HSE06 run on cubic BeZn₃Se₄ (P4̄3m, No. 215), uniaxial ε_[001] = +3%, ε_⊥ = 0 finished: mean distance to the nearest neighbour = 2.365 Å, shortest distance from Se to its first shell of neighbours = 2.294 Å, longest distance from Se to its first shell of neighbours = 2.484 Å
r2SCAN run on tetragonal V₇Pd₉ (I4/mmm, No. 139), same cell size and shape as Mn₇Pd₉ finished: mean distance to the nearest neighbour = 2.687 Å, mean distance from the V site to its 12 nearest neighbours = 2.754 Å
r2SCAN run on TiPt8 (I4/mmm), +1% uniaxial strain along [001], other dimensions held finished: mean distance to the nearest neighbour = 2.730 Å, shortest distance from Ti to its first shell of neighbours = 2.748 Å, longest distance from Ti to its first shell of neighbours = 2.753 Å
r2SCAN run on Mg5Zn3 (Cmmm), on the lattice of Mg5Au3 finished: mean distance to the nearest neighbour = 2.813 Å, mean distance from the Zn site to its first shell of neighbours = 2.897 Å
PBEsol run on orthorhombic CaCePd₂As₂ (Pmma, No. 51), uniaxial ε_[001] = -2.4%, ε_⊥ = 0 finished: mean distance to the nearest neighbour = 2.640 Å, shortest distance from Pd to its first shell of neighbours = 2.430 Å, longest distance from Pd to its first shell of neighbours = 2.465 Å
HSE06 run on monoclinic Ag₄SnSiS₂Te₄ (Cm, No. 8), uniaxial ε_[010] = +3.6%, ε_⊥ = 0 finished: mean distance to the nearest neighbour = 2.522 Å, shortest distance from Si to its first shell of neighbours = 2.191 Å, longest distance from Si to its first shell of neighbours = 2.497 Å
HSE06 run on trigonal Ga₂InPAs₂ (P3m1, No. 156), +3% biaxial strain parallel to (0001), zero out-of-plane strain finished: mean distance to the nearest neighbour = 2.485 Å, shortest distance from As to its first shell of neighbours = 2.483 Å, longest distance from As to its first shell of neighbours = 2.662 Å
r2SCAN run on Ti2NbN3 (Immm), -3% biaxial strain in the (010) plane, other dimensions held finished: mean distance to the nearest neighbour = 2.065 Å, shortest distance from N to its first shell of neighbours = 2.044 Å, longest distance from N to its first shell of neighbours = 2.153 Å